First-principles data

When ScVCo2Sb2 (Pmn21) is calculated with r2SCAN, the calculated minimum vertical gap between the valence and conduction bands is 0.99 eV and the calculated energy gap including spin-orbit interaction is 0.75 eV.

When Cs2AgCaBr5 (Cmc21, No. 36) is calculated with HSE06, the calculated minimum vertical gap between the valence and conduction bands is 4.18 eV and the calculated energy gap including spin-orbit interaction is 4.15 eV.

We ran HSE06 on NaGaH3 (P21/c, No. 14) and found that its calculated minimum vertical gap between the valence and conduction bands is 4.63 eV and its calculated energy gap including spin-orbit interaction is 4.34 eV.

We ran HSE06 on NaLiY2Te4 (P2/m, No. 10) and found that its calculated minimum vertical gap between the valence and conduction bands is 1.73 eV, its calculated energy gap including spin-orbit interaction is 1.41 eV and its calculated smallest same-k valence-to-conduction gap with SOC is 1.41 eV.